## zinc metastannate in C2/m, monoclinic
PBEsol results
effective mass of electrons: 0.17 m_e

## Cs₃NaMoWO₈ in P3m1, trigonal
PBEsol results
remark: doubtful
effective mass of electrons: 5.83 m_e

## Fr₂KYCl₆ in Fm-3m, cubic
PBEsol results
effective mass of electrons: 0.38 m_e

## Be₄ZnSe₅ in I-4m2, tetragonal
PBEsol+U results
effective mass of electrons: 0.38 m_e

## TlSeS in P2₁/c, monoclinic
PBEsol results
effective mass of electrons: 0.75 m_e

## CuHg₂BS₄ in I-4, tetragonal
r2SCAN results
effective mass of electrons: 0.10 m_e

## LuZrSbO₆ in P312, trigonal
r2SCAN results
effective mass of electrons: 0.49 m_e

## Y₄Se₃SCl₄ in Fmm2, orthorhombic
r2SCAN results
remark: doubtful
effective mass of electrons: 1.47 m_e

## NaBaBi in F-43m, cubic
PBEsol results
effective mass of electrons: 0.15 m_e

## Ca₂AlGaO₅ in Cm, monoclinic
r2SCAN results
effective mass of electrons: 0.42 m_e

## BiCuSeTe in R-3m, rhombohedral
r2SCAN results
effective mass of electrons: 0.10 m_e

## BaCd₂C₃N₆ in C2/m, monoclinic
MS0 results
effective mass of electrons: 0.70 m_e